When an amorphous HfO2 layer between TiN(001) electrodes (at interface 1) is calculated with PBEsol (remark: one small model of the interface; the same calculation in HSE06 failed its lab check on electron barriers), the p-type Schottky barrier height (Fermi level to oxide VBM) is 2.97 eV.